DFT results

At the r2SCAN level, an ordered Ba0.5Ca0.5Au(110) slab (Fm-3m) (5.3 Å film) shows an average nearest-neighbor distance ⟨dNN⟩ of 3.030 Å, a slab thickness d between the centres of the outermost atoms of 3.568 Å and a minimum distance between any two atoms of 2.975 Å.